Calculations on rhombohedral Li₄HgSb₂ in R-3m, rhombohedral with r2SCAN with spin-orbit coupling yield a signed inversion gap at the r2SCAN level (positive if normal, negative if inverted) of 0.32 eV.

With r2SCAN with spin-orbit coupling, we obtain for trigonal CaTh₂CN₂ in P-3m1, trigonal a signed inversion gap at the r2SCAN level (positive if normal, negative if inverted) of -0.03 eV.

Calculations on RbCdAs in P4/nmm with r2SCAN with spin-orbit coupling yield a signed inversion gap at the r2SCAN level (positive if normal, negative if inverted) of 0.62 eV.

Calculations on rhombohedral As₂TeI in R-3m, rhombohedral with r2SCAN with spin-orbit coupling yield a signed inversion gap at the r2SCAN level (positive if normal, negative if inverted) of -0.37 eV.